DFT results

1. sodium silver cadmium selenide (NaAgCdSe2) [P3m1, trigonal], (11-20) face, t_film = 8.7 Å: r2SCAN electron affinity 3.58 eV
2. hexalithium uranate (Li6UO6) [R-3m, rhombohedral], (10-11) face, t_film = 15.5 Å: r2SCAN+SOC electron affinity 2.58 eV
3. silicon (Si), (311) face, slab thickness 9.8 Å, H-passivated: HSE06 electron affinity 3.46 eV
4. HfSe3, S substituting for Se (3-fold site) in a sheet, 1 in 48: PBEsol electron affinity 5.08 eV